DFT results

- In2Ga3Ge (Pm): PBEsol (remark: doubtful: the cell and its end members may not have kept one structure) ΔE_mix vs. I4/mmm InGa2 and I4/mmm InGe2 0.134 meV/atom